formula & space group & case & functional & remark & ¹⁷O hyperfine coupling (A_xx + A_yy + A_zz)/3 [MHz] & axial component of the ¹⁷O hyperfine tensor, (A∥ − A_iso)/2 [MHz] & nuclear quadrupole coupling constant of ¹⁷O [MHz] & N↑ − N↓ in the atom's Voronoi cell [electrons] \\
\hline
alpha-quartz silica & #154 & Ge-for-Si substitution neighboring Li at an interstitial site (Ge_Si–Li_i), charge 0, spin 1/2, about C1 symmetry, nucleus: O with 2 Si at 1.61 Å, 3.35 Å from the atom with the most spin & PBEsol on HSE06 geometries & this charge is never the stable one & -16.5 & -1.52 & -5.20 & 0.030 \\